First-principles data

1. hydroxylated (-111) face of monoclinic-phase HfO<sub>2</sub> bearing 2.3 terminal and 2.3 bridging OH groups per square nanometer: r2SCAN ΔSCF on r2SCAN+rVV10 geometries (remark: its lab check passed, but had no case like this; its calibration, in a metal, may not carry over) Hf 4f7/2 core-electron binding energy (CEBE) in the slab interior at ~5 Å depth, referred to vacuum and anchored to one measured line 21.33 eV
2. TiN(111), with a full layer of O in the places of the next N, and H on one O in three, Hf atom (bonded to 4 I, and to O of the surface) of intact adsorbed HfI4, coverage 1.08 per nm²: PBEsol ΔSCF on r2SCAN+rVV10 geometries (remark: its lab check passed, but had no case like this; an idealized termination; its calibration, in a metal, may not carry over; less sure for a transition metal in a compound) binding energy E<sub>b</sub> of the hafnium 4f7/2 level with respect to the Fermi energy after calibration to one experimental line 16.34 eV